When a Ti2NCl(10-10) slab [P-3m1] (10.5 Å thick film) is calculated with MACE-MPA-0 (machine-learned potential), the specific surface energy is 0.67 J m⁻². When the (100) surface of η2-AlCu [C2/m] (10.9 Å film) is calculated with r2SCAN (remark: doubtful: it includes the strain energy of another functional's geometry), the specific surface energy is 1.71 J m⁻². When Cd3Hg3S3Te2Se [P31m] is calculated with PBEsol, the volume is 28.7 Å3/atom. When a neutral vacant Te site (site 4 of 6) in a sheet of ScBiSb2Te6 (supercell of 20 atoms) is calculated with PBEsol (remark: doubtful), the CBM depth below vacuum is 4.58 eV.